Compound  Space group  Case  experiment  Method  Result
Al2CuIr2NiZr2  #115  -  -  r²SCAN  Vzz(Al) -0.14 ×10²¹ V/m²; Al-site field-gradient asymmetry parameter 0.91; magnitude of CQ(Al) 0.511 MHz; Al NQR frequency ν_NQR (highest line) 0.137 MHz
U2PaK3O9  #164  -  -  r²SCAN  me* (DOS) 21 m_0; NC (300 K) 2.4e+21 per cm³; energy of the next same-spin conduction band above the lowest conduction band 0.00 eV; mh* (DOS) 40 m_0; effective density of states at the valence band edge at room temperature 6.3e+21 per cm³; valence-band separation Ev1 − Ev2 within the VBM spin channel 1.68 eV
Rh2MgY  #123  -  -  r²SCAN  reflectance (λ = 450 nm) 47 %; reflectance (λ = 550 nm) 55 %; reflectance (λ = 633 nm) 57 %; reflectance (λ = 650 nm) 57 %
Mo3Co2Cs2O12  #19  -  -  r2SCAN+U  O 2p electron count per atom (filled states) 4.9; centre of gravity of the occupied O 2p states with respect to the top of the valence band -2.88 eV
ZnIn2Te2S2  P1  -  -  r2SCAN+rVV10  centre of gravity of the occupied Te 5s states with respect to the top of the valence band -10.69 eV; Te 5p electron count per atom (filled states) 4.5; centre of gravity of the occupied Te 5p states with respect to the top of the valence band -2.11 eV; S 3p electron count per atom (filled states) 4.8; centre of gravity of the occupied S 3p states with respect to the top of the valence band -2.89 eV
Tl3Rb3As2  #63  -  -  r2SCAN+rVV10  mean Rb Bader volume 29.3 Å3; mean Tl Bader volume 37.5 Å3; mean As Bader volume 36.2 Å3
Ga4Ir2RuSr  #166  -  -  r²SCAN  absorption cross section per particle volume (C_abs/V) for a small sphere immersed in water, 400 to 700 nm 16 μm²/μm³; absorption cross section per particle volume (C_abs/V) for a small sphere immersed in water, 700 to 1350 nm 4.6 μm²/μm³
GaBaF5  #19  -  -  r²SCAN  valence-band separation Ev1 − Ev2 0.00 eV
Pb2O(CO3)  P212121  -  formation enthalpy = -219.5 kcal/mol (298 K)  r²SCAN  ΔHf -1.44 eV per atom
PbNa5O4  #59  -  -  r²SCAN  ΔHf -1.36 eV per atom
ErPd2Sn  Fm-3m  119Sn Mössbauer spectrum  -  r²SCAN  δIS (Sn, rel. to CaSnO3 or SnO2) 1.53 mm/s; Sn Mössbauer ΔEQ 0.00 mm/s
Sn2HgBr4  #9  -  -  r2SCAN+rVV10  ΔE_hull 81 meV/atom; cohesive energy 2.58 eV per atom; calculated density 5.25 g/cm3; formation enthalpy with spin-orbit coupling -0.614 eV per atom
VNbB4  #71  -  -  r²SCAN  largest on-site spin moment (sphere-integrated) 0.73 μ_B
OsOF5  #33  -  -  r2SCAN+rVV10  average electron effective mass 27.00 m_0
MoCoSr2O6  #12  -  -  r2SCAN+U  mean Sr Bader volume 15.8 Å3; mean Co Bader volume 8.6 Å3; mean Mo Bader volume 8.2 Å3; mean O Bader volume 12.6 Å3
Na8P8O24·6H2O  #2  -  -  r2SCAN+SOC  spin-splitting energy ΔE (VB) 0.00 meV; α (VB spin splitting) 0.00 eV Å; SOC-induced conduction-band spin splitting 0.00 meV; SOC-induced spin-splitting parameter α (conduction band) 0.00 eV Å
Tc2LaSi2B  #123  -  -  r²SCAN  absorption cross section per particle volume (C_abs/V) for a small sphere immersed in water, 400 to 700 nm 15 μm²/μm³; absorption cross section per particle volume (C_abs/V) for a small sphere immersed in water, 700 to 1350 nm 4.9 μm²/μm³
BaNdSn2S6  Pmc21  -  -  r²SCAN  average electron effective mass 0.32 m_0
NbP2O7  #4  -  -  r²SCAN  hole effective mass along b 5.6 m_0; hole effective mass at 11° from the normal to the bc plane 7.1 m_0; hole effective mass mh* at 11° from [001] 13 m_0
C5H5AgClN5O4  #2  -  -  r2SCAN+rVV10  electron effective mass along an axis tilted 13 degrees from [1−1−1] 4.2 m_0; electron effective mass along an axis tilted 25 degrees from [111] 18 m_0; electron effective mass along an axis tilted 4 degrees from [01−1] 29 m_0
RhMgCa  #62  -  -  r²SCAN  density of states at the Fermi energy 0.37 per eV per atom
PtK2O2  #36  -  -  r²SCAN  average electron effective mass 3.40 m_0
IrRaK2O4  #119  -  -  r²SCAN  largest on-site spin moment (sphere-integrated) 1.16 μ_B
BiSrSb  #63  -  -  r2SCAN+rVV10  magnitude of CQ(Bi) 823 MHz; Bi NQR frequency ν_NQR (highest line) 137 MHz; Vzz(Sb) -45.0 ×10²¹ V/m²; Sb-site field-gradient asymmetry parameter 0.05; magnitude of CQ(Sb) 591 MHz; Sb NQR frequency ν_NQR (highest line) 177 MHz